DFT results

Bi2Cu3 (space group P-3m1, no. 164), two-dimensional structure, number of layers: 1 / PBE+D3(BJ) / cleavage energy Ecl 0.80 J/m²
face-centered cubic Cu, (001)-oriented surface, film thickness 9.1 Å / DFT (PBEsol) / density of electronic states g(E) within roughly 0.2 eV on either side of the Fermi level 0.289 states/eV per atom
ordered In0.5Ga0.5As0.5Sb0.5 (space group R3m, no. 160), (11-20)-oriented surface, film thickness 8.5 Å / DFT (LDA) / surface energy σ 0.46 J/m²
CaSiGe (space group R3m, no. 160), (11-20)-oriented surface, film thickness 9.7 Å / DFT (LDA) / electron affinity 3.40 eV
ordered ZrSnS1.5Se2.5 (space group P1, no. 1), P incorporated on the Se sublattice (site 4 of 5), 1 out of 10 / DFT (r2SCAN) (remark: doubtful: it includes the strain energy of another functional's geometry) / substitutional energy 2.12 eV
ordered Hf0.5Zr0.5N (space group P-6m2, no. 187), (11-20)-oriented surface, film thickness 4.7 Å / DFT (PBEsol) / workfunction 3.73 eV
BiSbSe3 (space group R3m, no. 160), two-dimensional structure, 3-layer stack / HSEsol / theoretical direct gap Eg,dir 0.655 eV
ScAlO3 perovskite (space group Pnma), (001) surface, 5.0 Å film / DFT (LDA) / theoretical direct gap Eg,dir 3.223 eV